[r2SCAN] SrO2 (Cmcm), -1% biaxial strain in the (001) plane: static permittivity = 6
[PBEsol] BaLaScHfO6 (No. 146): bulk modulus = 125 GPa